Simulation summary

Within r2SCAN meta-GGA, a Zn atom (bonded to 5 O; to 4 O without the defect; 3.89 Å from the defect) at interstitial H (charge -1; as H on metal; nearest metals Ga at 1.6 Å, Zn at 2.4 Å, Ga at 3.3 Å, Zn at 3.4 Å and Zn at 3.5 Å) in underdense amorphous InGaZnO$_{4}$ of density 4.75 g/cm³ (remark: such values missed their lab check; a learned potential made the glass; usually not the lowest form at this charge) is found to have a zinc-67 quadrupolar coupling C_Q of 25.1 MHz and a quadrupole asymmetry parameter η of 0.46.